Simulation summary

ZnHgMg4Te6 in P3m1, lattice parameters set to Cd4HgZnTe6 values
functional: HSE
frequency of the lowest Γ-point optical mode (negative values denote imaginary frequencies): 19.82 cm^-1

AuTa3 in P4/mmm
functional: OFR2
density of electronic states g(E) within roughly 0.2 eV on either side of the Fermi level: 0.905 states/eV per atom
average vF: 3.610 10⁵ m/s

CdBeSi2As4 in I-4, -2.25% axial strain along [001] at fixed cross-section
functional: HSE
average nearest-neighbor distance: 2.338 Å
smallest first-neighbour distance of silicon: 2.338 Å
longest Si–X distance (X = first-shell neighbor): 2.370 Å

InAl2As3 in Imm2, -3.6% biaxial strain in the (001) plane
functional: LDA (VWN)
calculated minimum vertical band gap: 0.953 eV

Au2SrP in I-4m2
functional: GGA-PBEsol
single-crystal elastic constant C13: 48.44 GPa
single-crystal elastic constant C33: 141.6 GPa
single-crystal elastic constant C44: 5.44 GPa
intraband plasma frequency ωp (isotropic average): 3.357 eV
free-carrier plasma energy in the ab plane: 2.897 eV
bare c-axis plasma frequency ωp,c: 4.128 eV

VWTa2P4 in P-6m2
functional: GGA-PBEsol
ρ(300 K): 25 μΩ-cm

ZrTi3Si4 in Cm
functional: HSE
density of electronic states g(E) within roughly 0.4 eV on either side of the Fermi level: 0.314 states/eV per atom
highest zone-center phonon frequency of the computed cell: 475.4 cm^-1
E_mix (ref. ZrSi and TiSi, both Cmcm): 38.30 meV/atom

AgAuBr2Cl2 in P-1, -4.5% biaxial strain in the (001) plane
functional: r2SCAN+D3(BJ)
strain energy: 7.991 meV/atom
direction-averaged in-plane stress σip (positive for tension): -1.206 GPa

SnCa2S3 in P-3m1
functional: GGA-PBEsol
mean electronic dielectric constant ε∞: 7.319
isotropic average of the lattice thermal conductivity tensor at 300 K: 2.607 W/mK
phonon thermal conductivity perpendicular to the c-axis at 300 K: 2.734 W/mK
phonon thermal conductivity along the c-axis at 300 K: 2.352 W/mK
Tr(κL)/3 at 300 K with zero isotopic mass variance: 2.629 W/mK
direction-averaged n(0): 2.705

GaNiPdZr in F-43m
functional: r²SCAN
calculated density: 8.850 g/cm³
average nearest-neighbor distance: 2.708 Å
unit-cell parameter a: 6.255 Å
mean bond length between the Ga site and its 8 nearest neighbours: 2.708 Å

BaWO3 in Pm-3m
functional: GGA-PBEsol
remark: without LO-TO splitting
highest-frequency Γ mode without LO–TO splitting: 588 cm^-1

khatyrkite (CuAl2)
functional: GGA-PBEsol
unit-cell parameter a: 6.006 Å
c-axis length: 4.814 Å
calculated density: 4.495 g/cm³
average nearest-neighbor distance: 2.509 Å
average distance d_avg from Cu to the 10 nearest atoms: 2.530 Å
experiment: a = 6.06 Å (C16), density 4.357 g/cm³ (C16)